Calculated properties

Task: estimate the HSE06 on r²SCAN geometries result for an O atom (bonded to 1 In, 1 Ga and 1 Zn; 2.80 Å from the defect) at an O vacancy (charge 0; the missing O was bonded to 2 In and 1 Ga; nearest metals In at 1.0 Å, In at 2.2 Å, Ga at 2.9 Å, Ga at 3.4 Å and Zn at 3.7 Å) in InGaZnO4 quenched into the amorphous state at 270 K ps⁻¹ (remark: such values missed their lab check; a learned potential made the glass; the structure isn't a minimum in HSE06).
Answer: ¹⁷O QCC (C_Q) 5.56 MHz